DFT results

| Compound | Case | Method | Remark | Result |
|---|---|---|---|---|
| clean Si(111)-2×2 with adatoms | band of the symmetric Sn-H stretch of SnH3 bonded to Si (one mode per cell) at the reacting site after the step SnH4(g) → SnH3* + H* (at an adatom and the nearest rest atom (bare Si and bare Si)), 1.5 nm² surface cell | r2SCAN+rVV10 | the product may have lower forms | ⟨d⟩ of the stretching bonds 1.713 Å; bond-parallel Cartesian force constant k∥ between the two bonded atoms 12.5 eV/Å² |
| amorphous SiO2 with 4.1 OH/nm² | band of the Si-H stretch of SiH3 bonded to O (the lower in wavenumber of 2 such; one mode per cell) at the reacting site before the step O-H* + O-SiH3* → (O)2SiH2* + H2 (earlier: SiH3(NiPr2) binds at O-H and loses NiPr2 as HNiPr2), 1.5 nm² surface cell | PBEsol | one small patch, and a learned potential made the glass | ⟨d⟩ of the stretching bonds 1.501 Å |
| bare β-Si3N4(0001) | band of the C-H stretch of CH3 bonded to C (the highest in wavenumber of 3 such; one mode per cell) at the reacting site after the step Hf(NEtMe)4 → Hf(NEtMe)3* + NEtMe*, 1.5 nm² cell | PBEsol | the product may have lower forms | ⟨d⟩ of the stretching bonds 1.100 Å |
| hydroxylated cubic bixbyite In2O3(111) at a bridging OH coverage of 3.4 per nm² | band of the symmetric C-H stretch of CH3 bonded to Si (3 modes per cell) at the reacting site after the step O-H* + SiMe3(NMe2) → O-SiMe3* + HNMe2, 1.8 nm² surface cell | rev-vdW-DF2 | the product may have lower forms | ⟨d⟩ of the stretching bonds 1.105 Å |
| (2×1)-reconstructed Ge(100) surface with each dimer capped by one OH and one H and all OH on the same side of the row | band of the Ge-O stretch of OH bonded to Ge (2 modes per cell) at the reacting site after the step O-H* + SiMe3(NMe2) → O-SiMe3* + HNMe2, 1.3 nm² surface cell | rev-vdW-DF2 | the product may have lower forms | ⟨d⟩ of the stretching bonds 1.814 Å |
| hydroxylated m-HfO2(-111) surface (OH coverage: 2.3 nm⁻² terminal, 2.3 nm⁻² bridging) | band of the symmetric C-H stretch of CH3 bonded to O (3 modes per cell) at the reacting site after the step O-H* + Hf(OMe)4 → O-Hf(OMe)3* + MeOH, 1.3 nm² surface cell | r2SCAN+rVV10 | the product may have lower forms | ⟨d⟩ of the stretching bonds 1.095 Å; bond-parallel Cartesian force constant k∥ between the two bonded atoms 29.3 eV/Å² |
| bare Mo(110) | band of the Hf-Cl stretch of Cl bonded to Hf (one mode per cell) at the reacting site after the step HfCl4 → HfCl3* + Cl*, 1.1 nm² cell | rev-vdW-DF2 | the product may have lower forms | ⟨d⟩ of the stretching bonds 2.342 Å |
| 4H-SiC(0001), with one OH on each top Si atom | band of the symmetric C-H stretch of CH3 bonded to Si (3 modes per cell) at the reacting site after the step O-H* + SiMe3(NMe2) → O-SiMe3* + HNMe2, 1.0 nm² cell | PBEsol | an idealized termination; the product may have lower forms | ⟨d⟩ of the stretching bonds 1.104 Å |
| AlN(10-10) surface with each top-layer Al capped by one NH2 and each top-layer N by one H | band of the N-C stretch of CH2 bonded to C and N (mixed with the N-C stretch of CH3 bonded to N; skeletal bend at Hf bonded to five N; one mode per cell) at the reacting site after the step N-H* + Hf(NEtMe)4 → N-Hf(NEtMe)3* + HNEtMe, 0.9 nm² surface cell | rev-vdW-DF2 | the product may have lower forms | ⟨d⟩ of the stretching bonds 1.456 Å |
| hydroxylated α-Al2O3(0001) surface with 15.3 bridging OH groups per nm² | band of the antisymmetric C-H stretch of CH3 bonded to O (one mode per cell) at the reacting site after the step O-H* + Hf(MeCp)2Me(OMe) → O-Hf(MeCp)2(OMe)* + CH4, 1.4 nm² surface cell | PBEsol | the product may have lower forms | ⟨d⟩ of the stretching bonds 1.107 Å |
| hydroxylated tetragonal SrTiO3(001), SrO-ended, with 3.3 OH that bridge two Sr and 3.3 lattice OH per nm² | band of the O-H stretch of hydrogen-bonded OH bonded to two Sr and Ti (4 modes per cell), 1.2 nm² surface cell | r2SCAN+rVV10 | the real surface's full reconstruction is left out | ⟨d⟩ of the stretching bonds 1.012 Å; bond-parallel Cartesian force constant k∥ between the two bonded atoms 28.3 eV/Å²; hydrogen-bonding distance r(H···O) 1.55 Å |